According to HSE06 on r²SCAN geometries, a Zn atom (bonded to 4 O; 3.72 Å from the defect) at an O vacancy holding one H (charge +1; as H on metal; the missing O was bonded to 2 In and 2 Zn; nearest metals In at 2.0 Å, Zn at 2.2 Å, Zn at 2.2 Å, In at 2.6 Å and Zn at 3.2 Å) in InGaZnO$_4$ (amorphous) (remark: such values missed their lab check; a learned potential made the glass; the sign means little, as η is near 1) has a nuclear quadrupole coupling constant C_Q of ⁶⁷Zn of 16.1 MHz.